orthorhombic In$_2$AlCo$_3$Ir$_3$Sc$_3$ (Imm2)
functional: DFT-r2SCAN
density ρ: 10.44 g/cm^3
average nearest-neighbor distance: 2.644 Å
unit-cell parameter a: 4.406 Å
b: 13.22 Å
lattice parameter c: 6.250 Å
average nearest-neighbor distance around Al (CN = 8): 2.622 Å

Hg3SeTe2 (P3m1)
functional: vdW-DF-cx
volume per atom: 33.3 A^3/atom

NbMo2 (P4/mmm)
functional: DFT-PBEsol
ρ(300 K): 4.6 micro-ohm cm

RbNa2P (R-3m)
functional: DFT-HSE06
computed VBM–CBM gap: 0.73 eV

monoclinic GaAgP$_2$S$_6$ (C2)
functional: r²SCAN+D3(BJ)
mean shortest distance from S to any other atom: 2.032 Å

Ga2AlB2N5 (Imm2)
functional: MS-PBEl
remark: doubtful
hole conductivity effective mass (directional harmonic mean): 0.790 m_e

monoclinic ZrGe$_2$ (P2$_1$/m)
functional: DFT-r2SCAN
DOS within ~0.4 eV of E$_F$: 0.279 states/eV per atom
highest Γ-point phonon frequency of the simulation cell: 252.2 1/cm

orthorhombic GaInNSb (Pmn2$_1$)
functional: SCAN+rVV10
remark: doubtful: it includes the strain energy of another functional's geometry
formation enthalpy: -0.13 eV atom⁻¹

V4Ni (C2/m)
functional: MEAM (force field)
remark: without LO-TO splitting
highest optical phonon frequency at Γ: 317 1/cm

rhombohedral B$_4$AlN$_2$As$_3$ (R3m)
functional: SCAN+rVV10
DOS within ~0.2 eV of E$_F$: 0.037 states/eV per atom

orthorhombic Ga$_2$La$_2$O$_2$Se$_3$S (Pmc2$_1$)
functional: HISS
volume per atom: 19.8 A^3/atom

tetragonal ordered Zr$_2$Sn$_{0.75}$Ge$_{0.25}$ (P422)
functional: PET-OMat-S (machine-learned potential)
volume per atom: 22.4 A^3/atom

BaSnF₆ (R-3m)
functional: DFT-HSE06
computed VBM–CBM gap: 7.55 eV

tetragonal InLa$_2$CaN (P4/mmm)
functional: LDA (VWN)
DOS within ~0.4 eV of E$_F$: 0.557 states/eV per atom

tetragonal Ga$_2$NiCo (P4/mmm)
functional: DFT-PBEsol
DOS within ~0.2 eV of E$_F$: 0.579 states/eV per atom
mean Fermi velocity ⟨v$_F$⟩: 4.271 10⁵ m/s
spin polarisation in the vicinity of the Fermi level: -10.17 %
max. atomic spin moment m$_s$: 0.559 μB

tetragonal GaLiO$_2$ (I4$_1$/amd)
functional: DFT-HSE06
computed VBM–CBM gap: 5.24 eV
experiment: GaLiO2 (orthorhombic, Pna21): band gap = 5.6 eV

orthorhombic NiCuLa$_3$ (Cmcm)
functional: DFT-r2SCAN
DOS within ~0.4 eV of E$_F$: 1.048 states/eV per atom
highest Γ-point phonon frequency of the simulation cell: 118.1 1/cm

monoclinic Bi$_2$MgO$_6$ (C2/m)
functional: DFT-r2SCAN
density ρ: 7.271 g/cm^3
average nearest-neighbor distance: 2.021 Å
unit-cell parameter a: 10.49 Å
b: 3.997 Å
lattice parameter c: 6.663 Å
conventional unit-cell parameter β: 118.3 degrees

tetragonal Ag$_2$InAu (P4mm)
functional: DFT-HSE06
softest optical mode frequency at q = 0 (negative if unstable): 68.30 1/cm

tetragonal In$_4$AuPdSc$_6$ (I4/mmm)
functional: PET-MAD-S 1.6 (machine-learned potential)
softest optical mode frequency at q = 0 (negative if unstable): 33.09 1/cm

cubic ordered SrBr$_{0.25}$Cl$_{1.75}$ (P$\bar{4}$3m)
functional: DFT-r2SCAN
effective mass of electrons: 0.39 m_e

Mg2C3 (Pnnm)
functional: DFT-r2SCAN
mean high-frequency relative permittivity: 5.148
static refractive index n(0) averaged over directions: 2.269

hexagonal SnTi$_3$
functional: PET-OMat-S (machine-learned potential)
softest optical mode frequency at q = 0 (negative if unstable): 78.39 1/cm

orthorhombic GaNb$_8$ (Fmmm)
functional: DFT-PBEsol
B$_0$: 179 GPa